Computed values

| crystal | symmetry | system | functional | remark | on-site magnetic moment of Pt in the +5 charge state, integrated over the PAW sphere [Bohr magnetons] |
|---|---|---|---|---|---|
| B-tantalum pentoxide | C2/c | interstitial Pt | r²SCAN | the spin is unsure; a lower state may be missing | 0.31 |